* an extra Ir atom in amorphous ZrO2, charge +2, mean over cells' lowest sites: r2SCAN (remark: this method missed its lab check; a learned potential made the glass) separation of the iridium atom from its closest neighbor 2.00 Å